monoclinic NbVO₅ in P2/m was studied in DFT-PBEsol (remark: doubtful: it relaxed to a cell whose proportions differ from the given one's by over 8%), where its calculated bandgap equals 1.04 eV.